compound, symmetry, method, bulk modulus B [GPa]
Zr2MoSb, P4/mmm, PET-OMat-S (machine-learned potential), 125
Al3ZnCo4, P4/mmm, DFT-r2SCAN, 195
Co7Mn, I4/mmm, PET-OMat-S (machine-learned potential), 169
L12 SnPd3, -, WC, 171